Calculated properties

We ran ωB97M-V//ωB97X-D3(BJ) on gaseous Re(OH)2 (name: dihydroxorhenium) (remark: not checked against measurements; includes a large, rough spin-orbit shift; a ground state's spin is unsure) and found that its vertical ionization energy is 8.49 eV and its EA_adiab is 0.88 eV.
We ran PBEsol on HSE06+D3(BJ) geometries on the model's only O atom bonded to one H and one Hf in the amorphous HfO2 in a stack of amorphous HfO2 on single-layer MoS2 (remark: atoms' shifts narrowly missed their lab check; one small model of the interface) and found that its O 1s initial-state CLS with respect to the average line position in the a-HfO2 interior is -0.53 eV.